Computed values

| crystal | symmetry | functional | remark | formation energy referenced to the R3m phases of Tl3AsSe3 and Tl3AsS3 [meV atom⁻¹] |
|---|---|---|---|---|
| Tl3AsSeS2 | Cm, no. 8 | PBEsol | doubtful: the cell and its end members may not have kept one structure | -0.314 |
| Tl3AsSe2S | Cm, no. 8 | PW91 | doubtful: it includes the strain energy of another functional's geometry | 3.750 |